DFT results

With DFT-r2SCAN, we obtain for MnBaAs$_2$O$_8$ [C2/m, No. 12] (remark: not the ground state) an average volume per atom of 14.0 Å3/atom. With DFT-PBEsol, we obtain for neutral antisite ruthenium on the tantalum sublattice (Ru$_\text{Ta}$) in TaRu$_2$Fe intermetallic [Fm-3m, No. 225] (relative to the pure elements, supercell of 32 atoms) (remark: doubtful) an E$_{form}$ of 2.32 eV.